DFT results

At the HISS level, Y2NO (R-3m) shows a computed E_g of 0.00 eV. According to r²SCAN, Ti12Al6CN5 (P-31m) has a D(E) averaged from about 0.4 eV below to about 0.4 eV above E_F of 0.427 states/eV per atom and a mixing enthalpy with respect to P63/mmc Ti2AlN and P63/mmc Ti2AlC of -5.156 meV/atom.